Boltzmann equation in r2SCAN run on TaBO₄ (space group I4₁/amd, #141), temperature: 300, grain: 1000 finished: average lattice thermal conductivity at room temperature from the Boltzmann transport equation with r2SCAN = 46.11 W/mK, smallest principal value of the lattice thermal conductivity tensor at room temperature from the Boltzmann transport equation with r²SCAN = 43.19 W/mK, max-to-min anisotropy ratio of the phonon thermal conductivity at room temperature from r²SCAN BTE calculations = 1.20, mean relative phonon linewidth at room temperature (BTE, r2SCAN) = 0.60 %, fraction of the phonon thermal conductivity carried by interband tunneling at room temperature (r2SCAN BTE) = 1.00 %, direction-averaged κ_L (r2SCAN, phonon BTE, 300 K, grain size 1000 nm) = 35.21 W/mK